Calculated properties

NiTa$_{2}$ (Fm$\bar{3}$m)
functional: PBEsol
D(E) averaged from about 0.2 eV below to about 0.2 eV above E$_{F}$: 1.207 states/eV per atom
average electron speed at the Fermi level: 3.183 10⁵ m/s

Mo$_{3}$Ni (Pm$\bar{3}$m)
functional: LDA
D(E) averaged from about 0.2 eV below to about 0.2 eV above E$_{F}$: 0.781 states/eV per atom
average electron speed at the Fermi level: 5.355 10⁵ m/s

MoSiC$_{2}$ (R3m), (10$\bar{1}$0)-plane biaxial strain: -2.4%
functional: PBE
D(E) averaged from about 0.2 eV below to about 0.2 eV above E$_{F}$: 0.422 states/eV per atom
average electron speed at the Fermi level: 2.723 10⁵ m/s
E(ε) − E(0): 17.28 meV/atom
average in-plane stress (tensile positive): -9.625 GPa

ordered Nb$_{0.5}$Ta$_{0.5}$Si (Cmmm)
functional: r²SCAN
remark: doubtful
D(E) averaged from about 0.2 eV below to about 0.2 eV above E$_{F}$: 0.435 states/eV per atom

WP (P-6m2)
functional: PBE
D(E) averaged from about 0.2 eV below to about 0.2 eV above E$_{F}$: 0.398 states/eV per atom
average electron speed at the Fermi level: 6.592 10⁵ m/s

Rh (P6$_{3}$/mmc)
functional: PBE+SOC
D(E) averaged from about 0.2 eV below to about 0.2 eV above E$_{F}$: 1.448 states/eV per atom

AuCu3-type LaPb$_{3}$
functional: PBE+D3
remark: doubtful
D(E) averaged from about 0.2 eV below to about 0.2 eV above E$_{F}$: 0.622 states/eV per atom
average electron speed at the Fermi level: 5.329 10⁵ m/s

PtCo$_{3}$SiS$_{2}$ (R$\bar{3}$m), under an applied pressure of 10 GPa
functional: PBEsol
D(E) averaged from about 0.2 eV below to about 0.2 eV above E$_{F}$: 0.890 states/eV per atom
spin polarization near E$_{F}$: 9.34 %
maximum atom-resolved spin moment: 0.520 μ_B

Pt3Mg3Sn2 (Pmm2)
functional: PBEsol
D(E) averaged from about 0.2 eV below to about 0.2 eV above E$_{F}$: 0.379 states/eV per atom

BaAl$_{4}$Si$_{3}$ (P4/mmm), in the BaMg$_{4}$Si$_{3}$ lattice
functional: PBEsol
D(E) averaged from about 0.2 eV below to about 0.2 eV above E$_{F}$: 0.363 states/eV per atom

ZrMoN2 (P-6m2)
functional: r²SCAN
D(E) averaged from about 0.2 eV below to about 0.2 eV above E$_{F}$: 0.453 states/eV per atom
average electron speed at the Fermi level: 2.672 10⁵ m/s

Ca$_{2}$AgSn (Amm2), -2.4% [001] uniaxial strain, lateral dimensions fixed
functional: PBE
D(E) averaged from about 0.2 eV below to about 0.2 eV above E$_{F}$: 0.499 states/eV per atom

WPI (P-6m2)
functional: SCAN
D(E) averaged from about 0.2 eV below to about 0.2 eV above E$_{F}$: 0.503 states/eV per atom

PdCoB$_{2}$ (Pmn2$_{1}$)
functional: LDA
D(E) averaged from about 0.2 eV below to about 0.2 eV above E$_{F}$: 0.453 states/eV per atom

TiSSe (P-3m1), -1% uniaxial strain along [1-100]
functional: PBE+D3(BJ)
D(E) averaged from about 0.2 eV below to about 0.2 eV above E$_{F}$: 0.279 states/eV per atom
E(ε) − E(0): 0.862 meV/atom
tension-positive uniaxial stress: -1.241 GPa

MoOS (Cmmm), in the TiOS lattice
functional: PBE
D(E) averaged from about 0.2 eV below to about 0.2 eV above E$_{F}$: 0.647 states/eV per atom

AlBAsSb (R3m), (0001)-plane biaxial strain: +1.5%
functional: LDA
D(E) averaged from about 0.2 eV below to about 0.2 eV above E$_{F}$: 0.142 states/eV per atom

VWSe$_{4}$, two-dimensional structure, in the NbWSe$_{4}$ lattice
functional: PBEsol
D(E) averaged from about 0.2 eV below to about 0.2 eV above E$_{F}$: 0.625 states/eV per atom

ordered W$_{0.25}$Mo$_{0.75}$Co (P$\bar{6}$m2)
functional: PBE
D(E) averaged from about 0.2 eV below to about 0.2 eV above E$_{F}$: 1.068 states/eV per atom
spin polarization near E$_{F}$: -17.18 %
maximum atom-resolved spin moment: 0.545 μ_B

CdPtAgGa (F$\bar{4}$3m)
functional: optB88-vdW
D(E) averaged from about 0.2 eV below to about 0.2 eV above E$_{F}$: 0.337 states/eV per atom
average electron speed at the Fermi level: 9.899 10⁵ m/s

LaGa$_{2}$ (P6/mmm)
functional: PW91
D(E) averaged from about 0.2 eV below to about 0.2 eV above E$_{F}$: 0.538 states/eV per atom
average electron speed at the Fermi level: 4.710 10⁵ m/s
polycrystalline shear modulus in the Voigt-Reuss-Hill approximation: 51.19 GPa
isotropic Young's modulus in the Voigt–Reuss–Hill (VRH) scheme: 122.8 GPa
elastic constant C$_{11}$: 151.6 GPa
elastic constant C$_{12}$: 40.91 GPa

Hf$_{3}$P$_{2}$S$_{3}$ (P$\bar{6}$2m)
functional: PBE
D(E) averaged from about 0.2 eV below to about 0.2 eV above E$_{F}$: 0.144 states/eV per atom

AuCuCoSn (P3m1)
functional: r²SCAN
D(E) averaged from about 0.2 eV below to about 0.2 eV above E$_{F}$: 0.551 states/eV per atom
average electron speed at the Fermi level: 3.808 10⁵ m/s

Lu$_{2}$AgGa (P4/mmm), under an applied pressure of 6 GPa
functional: r²SCAN
D(E) averaged from about 0.2 eV below to about 0.2 eV above E$_{F}$: 0.451 states/eV per atom